{"compound": "Hf5N4", "space_group": "R-3m", "system": "(10-11) facet, 5.5 Å thick film", "method": "DFT-PBEsol", "work function φ [eV]": 3.96}
{"compound": "BaCdS2", "space_group": "Pnma", "system": "(001) facet, 20.7 Å thick film", "method": "DFT-r2SCAN", "calculated E_gap [eV]": 1.93}
{"compound": "MgTiPd14", "space_group": "P4/mmm", "method": "DFT-PBEsol", "electronic density of states near the Fermi level (within about 0.4 eV) [states/eV per atom]": 1.065}
{"compound": "Cs2AgCl3", "space_group": "Pnma", "system": "neutral Cl vacancy defect (VCl) (site 1 of 3), supercell size: 48 atoms, reference: pure elements", "method": "r²SCAN+D3(BJ)", "remark": "doubtful: it includes the strain energy of another functional's geometry", "energy of formation [eV]": 4.05}
{"compound": "Pt5S2Se6Te2", "space_group": "Cm", "system": "neutral Te vacancy (site 1 of 2), 30-atom cell", "method": "rVV10", "electronic density of states near the Fermi level (within about 0.4 eV) [states/eV per atom]": 0.366}
{"compound": "BaSi6", "space_group": "Cmcm", "system": "Si-site In (InSi) (site 2 of 3), site fraction 1/36", "method": "DFT-HSE06", "electronic density of states near the Fermi level (within about 0.4 eV) [states/eV per atom]": 0.233}
{"compound": "Si6C", "space_group": "R3m", "system": "C-site S (SC) (site 1 of 2), site fraction 1/8", "method": "SevenNet-l3i5 (machine-learned potential)", "substitution energy E_sub [eV]": -1.71}
{"compound": "Nb6CP2", "space_group": "C2/m", "system": "neutral Nb vacancy defect (VNb) (14-fold site), 27-atom host supercell", "method": "r²SCAN-L", "electronic density of states near the Fermi level (within about 0.4 eV) [states/eV per atom]": 0.496}
{"compound": "Cr2GaC", "space_group": "R-3m", "system": "(11-20) surface, 8.5 Å film", "expt.": "bulk Cr2GaC (Cr2AlC type, P63/mmc): band gap = 0 eV (a metal, no gap)", "method": "DFT (LDA)", "calculated E_gap [eV]": 0.00}
{"compound": "MnPd4Al5", "space_group": "P4/mmm", "method": "PBEsol+DMFT", "highest long-lived on-site d-electron moment in the paramagnetic (PM) phase [μB]": 2.509, "largest unscreened (instantaneous) d-shell local moment [μB]": 2.912}
{"compound": "Rb5CuSb2", "space_group": "R-3m", "method": "AM05", "ΔE_f [eV atom⁻¹]": -0.36}
{"compound": "WNi2Cu", "space_group": "P4/mmm", "system": "(110) facet, 7.5 Å thick film", "method": "DFT (LDA)", "electronic density of states near the Fermi level (within about 0.2 eV) [states/eV per atom]": 0.680}
{"compound": "HfPtSi", "space_group": "P21/m", "system": "neutral native Pt interstitial (Pt_i), 36-atom host supercell", "method": "DFT-r2SCAN", "electronic density of states near the Fermi level (within about 0.4 eV) [states/eV per atom]": 0.315}
{"compound": "Co2Ni2IrAl5", "space_group": "C2/m", "method": "DFT-r2SCAN", "average volume per atom [Å^3/atom]": 12.0}
{"compound": "TiNiAl5", "space_group": "Cm", "method": "DFT-PBEsol", "electronic density of states near the Fermi level (within about 0.4 eV) [states/eV per atom]": 0.531}
{"compound": "KLiNb2O6", "space_group": "R3", "method": "DFT-PBEsol", "remark": "doubtful: the cell and its end members may not have kept one structure", "E_mix (ref. LiNbO3 and KNbO3, both R3c) [meV per atom]": 50.75}
{"compound": "Mg2ScZn", "space_group": "F-43m", "system": "neutral Sc-on-Mg antisite (next to 4 Mg and 4 Zn), 32-atom cell, from the pure elements", "method": "DFT-r2SCAN", "energy of formation [eV]": -0.10}
{"compound": "Ag5Al3", "system": "slab model of the (100) surface, film thickness ca. 9 Å, Miller indices {103} in the underlying tetragonal lattice, Pd substitution at the outermost Ag positions", "method": "HSE12", "work function φ [eV]": 4.51}
{"compound": "TiVZn4", "space_group": "P4/mmm", "system": "(110) facet, 3.8 Å thick film", "method": "DFT-PBEsol", "surface energy σ [J m⁻²]": 1.63}
{"compound": "Ga2Al2AsSb3", "space_group": "Cm", "method": "DFT-r2SCAN", "effective mass of electrons [m0]": 0.08}
{"compound": "SrPtCuGa2", "space_group": "P4/nmm", "method": "TM", "electronic density of states near the Fermi level (within about 0.4 eV) [states/eV per atom]": 0.465}
{"compound": "In3NAsSb", "space_group": "Cm", "system": "neutral In vacancy (site 2 of 3), 36-atom cell", "method": "DFT-r2SCAN", "largest displacement of a host atom [angstrom]": 0.575}
{"compound": "GaAlNAs", "space_group": "Pmn21", "system": "(100) facet, 6.9 Å thick film", "method": "DFT-HSE06", "valence band maximum below the vacuum level [eV]": 5.59}
{"compound": "Fe3PdNi4", "space_group": "Pmma", "system": "Fe-site Ru (RuFe) (site 3 of 3), site fraction 1/12", "method": "DFT-r2SCAN", "lattice parameter a [angstrom]": 8.305, "lattice constant b [angstrom]": 5.138, "unit cell dimension c [angstrom]": 4.401, "average of the 12 shortest interatomic distances from the doping site [angstrom]": 2.577, "relative change in mean atomic volume [%]": 0.868}
{"compound": "Ti4Fe2Ir4Pd2Zn3Ga", "space_group": "Fmm2", "method": "DFT-HSE06", "calculated E_gap [eV]": 0.00}
{"compound": "ordered Ba0.5Sr0.5", "space_group": "P-3m1", "system": "(10-10) facet, 3.7 Å thick film", "method": "WC", "remark": "doubtful", "electronic density of states near the Fermi level (within about 0.2 eV) [states/eV per atom]": 2.529}
{"compound": "Ta5Cu4Ge4", "space_group": "I4/m", "method": "DFT-PBEsol", "average volume per atom [Å^3/atom]": 14.6}
{"compound": "monoclinic ZrO2", "space_group": "P21/c", "system": "Ru substituting for Zr, 25% Ru", "method": "rev-vdW-DF2", "total spin moment per cell [μB]": 2, "largest atomic spin magnetic moment [μB]": 1.411}
{"compound": "BeHgZnTe3", "space_group": "Imm2", "method": "DFT-r2SCAN", "hole effective mass m_h* harmonically averaged over directions [m0]": 0.207}
{"compound": "Li2H4O2BrI", "space_group": "Pmm2", "system": "O-site N (NO) (site 1 of 2), site fraction 1/8", "method": "DFT-PBEsol", "remark": "doubtful", "largest atomic spin magnetic moment [μB]": 0.227}
{"compound": "CdHgZn2Se4", "space_group": "Pmm2", "system": "neutral Zn vacancy defect (VZn), supercell size: 32 atoms, reference: pure elements", "method": "DFT-HSE06", "remark": "doubtful: it includes the strain energy of another functional's geometry", "energy of formation [eV]": 4.23}
{"compound": "Nb2Te", "space_group": "P4/nmm", "system": "neutral Nb vacancy defect (VNb) (13-fold site), supercell of 24 atoms, under tellurium-rich conditions", "method": "r²SCAN+D3(BJ)-ATM", "energy of formation [eV]": 1.33}